Computed values

Task: estimate the SOGGA11 result for antimony at the tin position (next to 6 Se) in HfSnS₂Se₂ (space group P3m1) (1 in 8) (remark: doubtful: the moment doesn't fit the electron count, so bands are partly filled on this k-mesh).
Answer: net spin moment of the cell 0.554 μB and largest spin moment on one atom 0.075 μB

Q: What does r2SCAN meta-GGA give for V substituting for Ti in a sheet of HfTi2Te6 (1 in 8) (remark: doubtful: the moment doesn't fit the electron count, so bands are partly filled on this k-mesh)?
A: The net spin moment of the cell is 2.692 μB and the largest spin moment on one atom is 2.265 μB.

Q: What does DFT-LDA give for copper at the tin position in alpha-PbO2-type SnO₂ (space group Pbcn) (1 in 16)?
A: The net spin moment of the cell is 0.998 μB and the largest spin moment on one atom is 0.393 μB.

Q: What does r2SCAN meta-GGA give for sulfur at the chlorine position in Rb₂AgCrCl₆ (space group R3̄) (1 in 18) (remark: doubtful)?
A: The net spin moment of the cell is 8 μB and the largest spin moment on one atom is 2.858 μB.

Q: What does TASK give for Re substituting for Si in alpha-quartz SiO2 (space group P3221) (1 in 9)?
A: The net spin moment of the cell is 0.999 μB.

Q: What does r2SCAN+D3(BJ) give for vanadium at the hafnium position in HfCl₂Br₂ (space group P2/c) (1 in 6)?
A: The net spin moment of the cell is 1 μB and the largest spin moment on one atom is 1.073 μB.

Q: What does DFT-LDA give for a neutral antimony-on-indium antisite defect in InAl₃As₂Sb₂ (space group R3m) (32-atom cell)?
A: The net spin moment of the cell is 0.000 μB and the largest spin moment on one atom is 0.000 μB.

Task: estimate the BEEF-vdW result for a neutral missing oxygen atom (2-fold site) in NiBi₂PtO₆ (space group R3) (30-atom cell).
Answer: net spin moment of the cell 5.997 μB and largest spin moment on one atom 1.474 μB

Q: What does r2SCAN meta-GGA give for silver at the zinc position in LiNbO3-type ZnGeO₃ (space group R3c) (1 in 14)?
A: The net spin moment of the cell is 1 μB and the largest spin moment on one atom is 0.439 μB.

Q: What does DFT-LDA give for sulfur at the chlorine position (site 1 of 2) in Na₂PbMnCl₆ (space group R3) (1 in 24)?
A: The net spin moment of the cell is 19 μB and the largest spin moment on one atom is 4.758 μB.

Task: estimate the r2SCAN meta-GGA result for lithium at the silicon position (site 1 of 3) in 6H-SiC (space group P6₃mc) (1 in 24) (remark: doubtful: the moment doesn't fit the electron count, so bands are partly filled on this k-mesh).
Answer: net spin moment of the cell 1.875 μB and largest spin moment on one atom 0.367 μB

Q: What does MS-B86bl give for Bi substituting for Sr in Sr2AsI (space group R-3m) (1 in 14)?
A: The net spin moment of the cell is 0.999 μB and the largest spin moment on one atom is 0.148 μB.